Task: estimate the r2SCAN result for Al₃Cu₂NiZr₂Hf (space group Amm2).
Answer: average net Bader charge per Hf atom 1.47 e, average net Bader charge per Zr atom 1.47 e, average net Bader charge per Ni atom -2.97 e, average net Bader charge per Cu atom -2.24 e and average net Bader charge per Al atom 1.02 e

Task: estimate the r2SCAN+rVV10 result for C₂₀H₁₈O₂ (space group P2₁/c).
Answer: average net Bader charge per C atom 0.07 e, average net Bader charge per H atom 0.05 e and average net Bader charge per O atom -1.16 e